Compound	System	Theory	Remark	Nuclear quadrupole coupling constant C_Q of ¹⁷O [MHz]
amorphous InGaZnO4 of low density (5.24 g/cm³)	O atom (bonded to 1 In, 1 Ga and 1 Zn at 1.81 to 2.04 Å), defect-free, quenched sample 5	r2SCAN with semicore states	such values missed their lab check; a learned potential made the glass	5.44